DFT results

tetragonal Ta8W (space group I4/mmm) / DFT-PBEsol / bulk elastic modulus: 218 GPa
tetragonal ZrTi3PdAu (space group I4/mmm) / PET-OMat-S (machine-learned potential) (remark: doubtful: it relaxed to a cell whose proportions differ from the given one's by over 8%) / bulk elastic modulus: 125 GPa